DFT results

SnTe3 (001) (P4/mmm) by r2SCAN+rVV10 => vacuum work function 4.76 eV
Nb7Bi (211) (Im-3m) by r2SCAN => vacuum work function 4.02 eV
holmium dodecaboride (331) (Fm-3m) by r2SCAN => vacuum work function 3.96 eV [observed: HoB12 (phase not stated): work function 4.43 eV (compact sample, effective value at 1900 K, thermionic emission)]
Na4Au2O (211) (I4/mmm) by r2SCAN => vacuum work function 2.50 eV
YI2 (107) (I4/mmm) by r2SCAN+rVV10 => vacuum work function 3.53 eV
Sc3Se4 (31-1) (C2/m) by r2SCAN => vacuum work function 3.76 eV
NaAl4W3Re4O27 (210) (Pmc21) by r2SCAN => vacuum work function 4.86 eV
ZrTi5N6 (131) (C2/m) by r2SCAN => vacuum work function 2.59 eV
Sr3In4Ga2As6 (C2/c), (310) surface by r2SCAN => vacuum work function 3.40 eV
Ti5Sn3 (10-12) (P63/mcm) by r2SCAN => vacuum work function 4.28 eV
Ti4GeN3 (10-10) (P63/mmc) by r2SCAN+rVV10 => vacuum work function 3.19 eV
Pd5Zn2In2 (110) (P4/mmm) by r2SCAN => vacuum work function 4.42 eV
Ti3Cu (Pm-3n), (221) surface by PBEsol => vacuum work function 3.72 eV
Ag2ZnIn7 (001) (I4/mmm) by r2SCAN => vacuum work function 4.14 eV
rutile chromium(IV) oxide (001) by r2SCAN => vacuum work function 7.13 eV
Ca6Ta7N14 (0001) (R-3) by r2SCAN => vacuum work function 3.10 eV